HISS run on Hf1 O4 Zr1 (Pc, No. 7), Si–vacancy complex (Si_Hf–V_O), O site, 2 Hf + 1 Zr neighbours at a mean 2.11 Å, net moment 0 μB at charge +2 and 1 μB at charge +1 (remark: one charge is never the lowest (negative U); the host also self-traps holes; such values missed their lab check) finished: emission linewidth at 0 K for hole capture by the +1 charge state = 0.52 eV